Computed values

Crystal & Case & Theory & Remark & Solute binding energy at the most stable site relative to a substitutional site in bulk Mo, negative if bound [eV] \\
\hline
bcc Mo Σ11 (332)[1-10] symmetric tilt grain boundary containing F & one solute atom per 0.93 nm² & PBEsol & the same calculation in r2SCAN missed its lab check & -2.29 \\
Ru at the coincidence interface of Mo(001) with TiN(001) & one solute atom per 0.79 nm², matched at 8:9 surface cells, rotated by 45°, TiN strained by -0.7% and -0.7% & PBEsol & not checked against measurements; an idealized interface, with no sites tried inside the TiN & -1.84 \\